With HSE06, we obtain for Cd2Pb2SeS3 (C2) a calculated density of 7.029 g/cm³, an average nearest-neighbour interatomic distance of 2.786 Å, an a-axis length of 13.43 Å, a b-axis lattice constant of 4.094 Å, a unit-cell parameter c of 7.122 Å and a conventional unit-cell parameter β of 100.6 degrees.